DFT results

Compound  Symmetry  System  Functional  Remark  Result
CGa$_{4}$O$_{4}$  I-4, no. 82  +0.5% uniaxial strain along [110]  DFT (r2SCAN)  -  ΔE vs. the undeformed cell 0.128 meV atom⁻¹; uniaxial stress (tension positive) 0.635 GPa
KNa2P  Pmmn  +0.75% biaxial strain in the (001) plane  PET-OMAD-S (machine-learned potential)  -  ΔE vs. the undeformed cell 0.317 meV atom⁻¹; half-trace of the in-plane stress tensor (compression negative) 0.246 GPa
AlAs$_{2}$Ga$_{3}$Sb$_{2}$  R3m, no. 160  -2% uniaxial strain along [1-100]  GAM  -  ΔE vs. the undeformed cell 2.880 meV atom⁻¹; uniaxial stress (tension positive) -1.584 GPa
Mg$_{2}$NbPd$_{3}$  P4/mmm, no. 123  +2% biaxial strain in the (100) plane  vdW-DF  doubtful  ΔE vs. the undeformed cell 8.327 meV atom⁻¹
Ca$_{4}$ClIN$_{2}$  R-3m, no. 166  +1.2% biaxial strain in the (11-20) plane  r2SCAN+D4  -  ΔE vs. the undeformed cell 2.365 meV atom⁻¹; half-trace of the in-plane stress tensor (compression negative) 1.498 GPa
ordered ZnS$_{0.75}$Te$_{0.25}$  R3m, no. 160  -4.5% uniaxial strain along [0001]  vdW-DF3-opt2  -  ΔE vs. the undeformed cell 14.80 meV atom⁻¹; uniaxial stress (tension positive) -4.771 GPa
chalcopyrite As$_{2}$CdSn  I-42d, no. 122  +2% uniaxial strain along [110]  hybrid DFT (HSE06)  -  ΔE vs. the undeformed cell 2.547 meV atom⁻¹; uniaxial stress (tension positive) 1.369 GPa
Zn2SnSiAs4  I-42m  +1.6% biaxial strain in the (001) plane  PET-OMAD-S (machine-learned potential)  -  ΔE vs. the undeformed cell 3.097 meV atom⁻¹; half-trace of the in-plane stress tensor (compression negative) 1.324 GPa
Au2Ga2Te3Se  C2  -3.6% biaxial strain in the (001) plane  N12  -  ΔE vs. the undeformed cell 18.01 meV atom⁻¹; half-trace of the in-plane stress tensor (compression negative) -2.783 GPa
Mg$_{2}$O$_{3}$Zn  Immm, no. 71  -0.8% uniaxial strain along [001]  DFT-PBEsol  -  ΔE vs. the undeformed cell 0.622 meV atom⁻¹; uniaxial stress (tension positive) -2.206 GPa
HgTe  F-43m  -1% uniaxial strain along [110]  Stillinger-Weber (force field)  -  ΔE vs. the undeformed cell 0.431 meV atom⁻¹; uniaxial stress (tension positive) -0.408 GPa
Y2Se3  C2/m  +3% biaxial strain in the (001) plane  DFT (r2SCAN)  -  ΔE vs. the undeformed cell 14.16 meV atom⁻¹; half-trace of the in-plane stress tensor (compression negative) 2.501 GPa
cubic AsB  F-43m, no. 216  -3% uniaxial strain along [001]  PET-MAD-S 1.6 (machine-learned potential)  -  ΔE vs. the undeformed cell 8.203 meV atom⁻¹; uniaxial stress (tension positive) -6.415 GPa
Al3P2As  I-4m2  +0.5% biaxial strain in the (110) plane  DFT (LDA)  -  ΔE vs. the undeformed cell 0.392 meV atom⁻¹; half-trace of the in-plane stress tensor (compression negative) 0.609 GPa
Pb3CdTe4  Pmmm  +2% biaxial strain in the (001) plane  hybrid DFT (HSE06)  -  ΔE vs. the undeformed cell 6.484 meV atom⁻¹; half-trace of the in-plane stress tensor (compression negative) 1.546 GPa
Cd$_{3}$HgS$_{2}$Se$_{2}$  R3m, no. 160  +3% biaxial strain in the (10-10) plane, other dimensions held  DFT (r2SCAN)  -  ΔE vs. the undeformed cell 17.79 meV atom⁻¹; half-trace of the in-plane stress tensor (compression negative) 3.266 GPa
S$_{2}$SeTeZn$_{4}$  Pm, no. 6  +1.6% uniaxial strain along [100]  PET-MAD-S 1.6+D3(BJ) (machine-learned potential)  -  ΔE vs. the undeformed cell 1.890 meV atom⁻¹; uniaxial stress (tension positive) 1.723 GPa
SrGeF6  Fm-3m  +2.4% biaxial strain in the (111) plane  DFT-PBEsol  -  ΔE vs. the undeformed cell 2.429 meV atom⁻¹; half-trace of the in-plane stress tensor (compression negative) 0.889 GPa
CdSe$_{2}$Te$_{2}$Zn$_{3}$  R3m, no. 160  +2.25% uniaxial strain along [11-20]  DFT (r2SCAN)  -  ΔE vs. the undeformed cell 2.474 meV atom⁻¹; uniaxial stress (tension positive) 1.280 GPa
LiSc2NbO6  R3  +1.5% biaxial strain in the (0001) plane  DFT-PBEsol  -  ΔE vs. the undeformed cell 4.865 meV atom⁻¹; half-trace of the in-plane stress tensor (compression negative) 4.483 GPa
Cd3Zn3S2Te4  P3m1  +2.25% shear strain between [1-100] and [0001]  DFT-PBEsol  -  ΔE vs. the undeformed cell 0.609 meV atom⁻¹; τ 0.322 GPa
ordered Sn$_{0.375}$Ge$_{0.625}$  P-4m2, no. 115  +1.5% biaxial strain in the (110) plane, other dimensions held  hybrid DFT (HSE06)  -  ΔE vs. the undeformed cell 5.037 meV atom⁻¹; half-trace of the in-plane stress tensor (compression negative) 1.896 GPa
wurtzite AlN  P63mc  +1% uniaxial strain along [0001], other dimensions held  DFT-PBEsol  -  ΔE vs. the undeformed cell 1.155 meV atom⁻¹; uniaxial stress (tension positive) 3.538 GPa
baddeleyite-type NOTa  -  +2% biaxial strain in the (001) plane  DFT-PBEsol  -  ΔE vs. the undeformed cell 13.92 meV atom⁻¹; half-trace of the in-plane stress tensor (compression negative) 10.23 GPa